Calculated properties

compound, space group, system, functional, surface formation energy [J/m^2]
rhombohedral NaBi₂FeO₆, "R3, rhombohedral", (101̄4) face, r2SCAN+U, 0.7
orthorhombic BaGa₂B₂O₇, "Cmcm, orthorhombic", (111) face, r2SCAN meta-GGA, 1.1
Sc2W3Si4, Pnma, (101) surface, r2SCAN meta-GGA, 2.0
tetragonal BaPt₂Zn₉, "I4₁/amd, tetragonal", (310) face, r2SCAN meta-GGA, 1.0